With transition-state theory with Eckart tunneling on PW6B95-D3(BJ)//ωB97X-D3(BJ), we obtain for the gas-phase ligand exchange Sn(CH3)4 + Zn(C2H5)2 → Sn(C2H5)(CH3)3 + Zn(C2H5)(CH3) (remark: not checked against measurements) a log10 rate constant (cm3 molecule-1 s-1, 100 °C, high-P limit) of -33.7, a log10 rate constant (cm3 molecule-1 s-1, 200 °C, high-P limit) of -29.8, a log10 rate constant (cm3 molecule-1 s-1, 300 °C, high-P limit) of -27.2 and a log10 rate constant (cm3 molecule-1 s-1, 400 °C, high-P limit) of -25.4.
With DFT-HSE06, we obtain for Te at a substitutional site in diamond (carbon) (charge +1, 1 unpaired electron) (remark: from a small supercell, whose images affect the defect strongly) an on-site force constant of Te along the softest direction of 47.3 eV/Å², an on-site force constant of Te along the intermediate principal axis of 60.1 eV/Å² and a largest eigenvalue of the on-site force-constant matrix of Te of 60.9 eV/Å².
Calculations on Re at the Ti position in rutile (titania) (net spin 3 μB at charge 0 and 4 μB at charge -1) with HISS + one-dimensional multiphonon theory with HSE06 coupling (remark: the spin is unsure; depends on the cell's size; from an extrapolated curve; such values missed their lab check badly, and real capture can be far faster) yield an electron capture cross section by direct multiphonon emission at 300 K for the defect in charge state 0 of 7.9e-16 cm².
With HISS, we obtain for interstitial Ni in monoclinic HfO2 [P21/c] (net spin 1 μB at charge +1 and 0 μB at charge 0) (remark: a lower electronic state was found; one vibration describes it poorly; the host also self-traps holes; such values missed their lab check) a luminescence band width at 0 K for capture of a hole by the defect with charge 0 of 0.39 eV.
With r²SCAN+rVV10//rev-vdW-DF2, we obtain for CHCHCHCHCH surface species on a Ni$_{2}$Al$_{3}$(10$\bar{1}$1) slab with aluminum termination (remark: the same calculation in rev-vdW-DF2 missed its lab check) a formation energy referenced to gas-phase CH$_{4}$ and H$_{2}$ of 5.10 eV.
Calculations on the removal of one chlorine atom from an isolated OsOCl$_{4}$ molecule to leave OsOCl$_{3}$ with CCSD(T)//ωB97X-D3(BJ) (remark: not checked against measurements; some of this molecule's thresholds have a large triples correction) yield a 0 K bond dissociation energy of 2.37 eV.
Calculations on Ru at the Sn position in rutile stannic oxide (charge +1, spin 3/2, about D2h symmetry, nucleus: O with 3 Sn at 2.06 to 2.07 Å, 4.25 Å from the atom with the most spin, mean of 8 alike) with PBEsol on HSE06 geometries yield an isotropic part of the ¹⁷O hyperfine tensor of -0.49 MHz, an anisotropic part b of the ¹⁷O hyperfine interaction (A∥ = a$_{iso}$ + 2b) of -0.36 MHz, a ¹⁷O quadrupolar coupling constant C$_{Q}$ of 6.53 MHz and an integrated spin magnetization in the atom's Voronoi volume of 0.005 electrons.
Calculations on a Ga atom (bonded to 5 O; 3.93 Å from the defect) at an O vacancy (charge +2; the missing O was bonded to 3 Ga; nearest metals Ga at 1.8 Å, Ga at 1.9 Å, Ga at 2.6 Å, Ga at 3.2 Å and Ga at 3.3 Å) in amorphous gallium-zinc oxide (5:1 Ga:Zn) with HSE06 on r²SCAN geometries (remark: such values missed their lab check; a learned potential made the glass; includes a lasting rearrangement of the glass) yield a C_Q(⁷¹Ga) of -18.0 MHz.
Calculations on an O atom (bonded to 3 Ga at 1.85 to 1.95 Å) (the highest in coupling of 3 such) in Ga$_{2}$O$_{3}$ in the amorphous state (defect-free, quenched sample 6) with r²SCAN with semicore states (remark: such values missed their lab check; a learned potential made the glass) yield a ¹⁷O quadrupolar coupling constant C_Q of 6.43 MHz.
Calculations on Ru(Me-amd)2(CO)2 adsorbed on Ru(10-15) precovered with 5.9 NH per nm² (1.69 nm² cell, Me-amd: N,N'-dimethylacetamidinate) with rev-vdW-DF2 (remark: the layer rearranges into a higher form than its reference, and a lower one may exist; the search may have missed a lower arrangement of the layer) yield a net Bader charge of the adsorbate of -1.31 e, a ΔΦ (after minus before adsorption) of -0.25 eV and a highest adsorbate normal-mode frequency (harmonic approximation) of 3057 1/cm.
With DFT-HSE06, we obtain for an added O atom (bonded to 1 O at 1.45 Å and 3 Hf at 2.19 to 2.42 Å; 3.4 Å into the amorphous HfO2 from the interface) at interstitial O (charge 0; 3.4 Å into the amorphous HfO2 from the interface) in a stack of non-crystalline HfO$_{2}$ layer over a non-crystalline SiO$_{2}$ underlayer (remark: one small model of the interface) a q$_{IAO}$(O) in the ground state of -0.40 e.
With r²SCAN molecular dynamics, we obtain for the S PKA in tungsten disulphide (2H polytype, bonded to 3 W, 150-atom cell at 0 K, at r2SCAN+rVV10's lattice, kicked along [-1 0.04 0.96 0.42], 4° from pointing at a bonded neighbour, on a line that passes 0.2 Å from the W atom 2.4 Å ahead) (remark: not checked against measurements; from the kinematics of one head-on collision with a free atom) a threshold Xe ion energy for any lasting displacement damage of 26.0 eV and an electron beam energy threshold for any lasting displacement damage of 200 keV.
Calculations on atomic Ag on a single SnS$_{2}$ sheet (1T polytype, isolated adatom) (unreacted with the surface) with HSE06+D3(BJ)//r²SCAN+rVV10 (remark: the same calculation in r2SCAN+rVV10 missed its lab check) yield a binding energy relative to the free atom (positive = bound) of 1.57 eV.
With r²SCAN on r²SCAN+rVV10 geometries, we obtain for an Al atom (in C2H6Al; bonded to 2 C, and to 3 Co of the surface) of the adsorbed product of the step AlHMe2 → AlMe2* + H* on uncovered (0001) face of cobalt (coverage 1.19 per nm²) (remark: the product may have lower forms) a Bader effective charge of aluminum in the ground state of 2.06 e, a Bader charge on Al in the core-hole state, including the charge of the hole of 1.26 e and a screening electrons gained by the adsorbate with the core hole (Bader count, which overstates charge transfer) of 1.52.
Calculations on a complex of N at the O position and Mg at the Zr position in monoclinic zirconium oxide [P2$_{1}$/c] (charge +2, at a 3-fold site of O, C1 symmetry, atom: the defect's N, with 2 O, 1 Mg and 1 Zr as neighbours) with DFT-r2SCAN yield an on-site IFC along the stiffest principal axis (rest of the lattice fixed) of 42.6 eV/Å², a self-force constant along the middle principal axis with the rest of the lattice frozen of 25.4 eV/Å² and a lowest eigenvalue of the single-atom Hessian (all other atoms frozen) of 7.13 eV/Å².
Calculations on the recoil ejection of Ga(NH2) from the surface of (10$\bar{1}$0) surface of GaN with one NH$_{2}$ bonded to each surface Ga and one H bonded to each surface N (kick along the outward normal to the group Ga(NH2) as a whole, which has 3 Ga-N bonds to the surface and whose Ga lies 2.47 Å below the highest atom, 0.99 nm² cell at 0 K, one trajectory after a recoil of 12.65 eV) with r²SCAN molecular dynamics (remark: may be off, as the trajectory didn't conserve energy well) yield a vertical displacement of Ga(NH$_{2}$) at 10.3 fs of 0.540 Å, a vertical displacement of Ga(NH$_{2}$) at 20.8 fs of 1.03 Å, a vertical displacement of Ga(NH$_{2}$) at 32.8 fs of 1.51 Å, a vertical displacement of Ga(NH$_{2}$) at 47.8 fs of 2.00 Å, a vertical displacement of Ga(NH$_{2}$) at 68.8 fs of 2.53 Å and a vertical displacement of Ga(NH$_{2}$) at 97.3 fs of 3.02 Å.
With PBEsol at r²SCAN's lattice, we obtain for a complex of Y at the Al position and B at the Al position in 2H-aluminum nitride (charge +1, Cs symmetry) a smallest bond length r(B–N) at the defect centre of 1.463 Å.
Calculations on an O atom (in HO2; bonded to O, and to 2 Zn of the surface) of the adsorbed product of the step OH* + H2O2 → OOH* + H2O on hydroxyl-covered wurtzite-type ZnO(0001) bearing 5.6 bridge-bonded OH groups per square nanometer (coverage 0.92 per nm²) with r²SCAN ΔSCF on r²SCAN+rVV10 geometries (remark: the slab has an unscreened polarization field; the slab's own field lowers the top's lines by roughly 0.2 eV against the substrate's; the product may have lower forms; less sure, as electrons probably drifted into a level that the hole pulls down) yield an O 1s core-level binding energy (CLBE, from the surface's pre-adsorption vacuum level, aligned to one measured peak) of 534.71 eV and a binding energy offset of the oxygen 1s photoemission peak from the substrate's own peak of 1.43 eV.
With DFT-r2SCAN, we obtain for an O atom (bonded to 3 In; to 4 In without the defect; 3.34 Å from the defect) at interstitial H (charge -1; as a hydroxyl; nearest metals Zn at 2.4 Å, In at 2.6 Å, In at 2.9 Å, In at 3.0 Å and In at 3.0 Å) in amorphous indium-zinc oxide (5:1 In:Zn) (remark: not checked against measurements; a learned potential made the glass; the structure isn't a minimum in HSE06; it may ionize in a larger cell; metals trap two of the electrons, and in HSE06 such forms are almost never as stable as charge +1; includes a lasting rearrangement of the glass; without the cell's charged background, about 0.2 eV higher per unit of positive charge; with the core hole its sign may differ) an initial-state O 1s core-level shift (CLS) from the mean O binding energy in the defect-free film of -0.08 eV and an initial-state O 1s core-level shift (CLS) from the same atom's binding energy in the pristine structure of 0.06 eV.
Calculations on an O atom (bonded to 3 In at 2.06 to 2.16 Å) in In$_{2}$O$_{3}$ in the amorphous state (defect-free, quenched sample 5) with LAK on r²SCAN geometries (remark: such values missed their lab check; a learned potential made the glass) yield a ¹⁷O quadrupolar coupling constant C_Q of 4.39 MHz.
Calculations on an O atom (bonded to 1 Ga and 3 Zn at 1.87 to 2.08 Å) in amorphous gallium-zinc oxide (1:1 Ga:Zn) (defect-free, quenched sample 8) with r²SCAN with semicore states (remark: such values missed their lab check; a learned potential made the glass) yield a ¹⁷O quadrupolar coupling constant C_Q of -1.91 MHz.
Calculations on an O atom (of a hydroxyl; neighbours In at 2.07 Å (which has 6 O), In at 2.17 Å (5 O); H at 0.979 Å; 0.98 Å from the defect) at interstitial H (charge +1; as a hydroxyl; nearest metals In at 2.5 Å, In at 2.5 Å, In at 2.7 Å, Zn at 3.0 Å and In at 3.3 Å) in a-InGaZnO (In:Ga:Zn = 2:1:2) with r²SCAN ΔSCF (remark: a learned potential made the glass; without the cell's charged background, about 0.2 eV higher per unit of positive charge) yield an O 1s chemical shift in binding energy, referenced to the average of all O sites in the defect-free film of 1.06 eV.
With r²SCAN+rVV10, we obtain for the reaction Cd* + 2 F* + Sn(acac)2(g) → Cd vacancy + CdF(acac)(g) + SnF(acac)(g) at a top Cd atom (originally bonded to 7 F) on CdF$_{2}$ (111) surface (1.50 nm² cell) (remark: this method missed its lab check on which materials etch) a net reaction energy per atom removed of 4.18 eV.
With rev-vdW-DF2, we obtain for Ta substituting for Si at the coincidence interface of Si-terminated CoSi$_{2}$(111) with two sheets of graphene (one solute atom per 1.10 nm², matched at 3:7 surface cells, rotated by 10.9°, graphene strained by 0.1% and 0.1%) (remark: not checked against measurements; an idealized interface, with no sites tried inside the graphene) an impurity segregation energy at the most favourable site with respect to a substitutional lattice site in bulk CoSi$_{2}$ (negative = exothermic) of -0.22 eV.